Computed values

With LAK ΔSCF on r²SCAN geometries, we obtain for a Ga atom (with a share of the trapped electrons; neighbours O at 1.86 and 1.87 Å; nearest metal Ga at 2.56 Å; 3.53 Å from the defect) at an O vacancy holding one H (charge -1; as H on metal; the missing O was bonded to 1 Ga and 2 Zn; nearest metals Ga at 1.8 Å, Zn at 2.0 Å, Zn at 2.7 Å, Ga at 3.0 Å and Ga at 3.3 Å) in a-InGaZnO4 (cooling rate 3 K/ps) (remark: not checked against measurements; a learned potential made the glass; metals trap two of the electrons, and in HSE06 such forms are almost never as stable as charge +1; includes a lasting rearrangement of the glass; without the cell's charged background, about 0.2 eV higher per unit of positive charge) a core-level Ga 2p binding-energy shift (relative to its element's mean in the defect-free film) of -0.38 eV.